DFT results

- TiVGe2 (Pmm2, #25): DFT-PBE lattice parameter along the a axis 2.941 Å, length of lattice vector b 4.132 Å, unit cell dimension c 5.069 Å, mass density 6.579 g/cm3, mean NN distance 2.661 Å, minimum distance from Ti to its nearest neighbors 2.690 Å